With BEEF-vdW, we obtain for Ge4Sn2Te3Se3 (C2/m) a calculated electronic band gap of 0.37 eV.
With hybrid DFT (HSE06), we obtain for Hg2Cd2MgTe5 (Cm) a calculated electronic band gap of 1.13 eV.
With DFT (r2SCAN), we obtain for Ni4Pt4Fe5 (I4/m) (external pressure of 4 GPa) a calculated electronic band gap of 0.00 eV.
Calculations on NiC2N2SeS (Cm) (spiral order, spins rotating in 120° steps) with hybrid DFT (HSE06) yield a calculated electronic band gap of 2.81 eV.
With r2SCANh, we obtain for K2BaGeSSe3 (P1) a calculated electronic band gap of 3.03 eV.
Calculations on CIN (P4/nmm) with DSH yield a calculated electronic band gap of 7.45 eV.
Calculations on C3BrN (P21/m) with r2SCAN+D3(BJ) yield a calculated electronic band gap of 3.73 eV.
Calculations on AgPt7 (R-3m) (on the lattice of AgCu7) with DFT (PBEsol) yield a calculated electronic band gap of 0.00 eV.
Calculations on Al2Ti6O (Fm-3m) (cell parameters taken from Ti6In2O) with hybrid DFT (HSE06) yield a calculated electronic band gap of 0.33 eV.
With DFT (r2SCAN), we obtain for Al4AuCuY6 (I4/mmm) (cell parameters taken from Sc6CuAuAl4) a calculated electronic band gap of 0.00 eV.
Calculations on C14H10Br2 (P21/c) with GW (G0W0 from PBE) yield a calculated electronic band gap of 5.77 eV.
Calculations on Sr2CaRuO6 (I4/m) (-2.4% biaxial strain in the (001) plane) with r2SCAN+SOC yield a calculated electronic band gap of 0.00 eV.
Calculations on VSn2SSe5 (P3m1) with sX-LDA yield a calculated electronic band gap of 0.00 eV.
With N12, we obtain for ScInN2 (P-3m1) (P-3m1 ordered phase, 25% dissimilar pairs) a calculated electronic band gap of 0.79 eV.
With DFT (r2SCAN), we obtain for LaFeSi3 (I4mm) (-3% uniaxial strain along [110]) a calculated electronic band gap of 0.00 eV.
Calculations on AuCu3S2 (R32) (+4.5% strain along [0001], no Poisson relaxation) with N12-SX yield a calculated electronic band gap of 2.12 eV.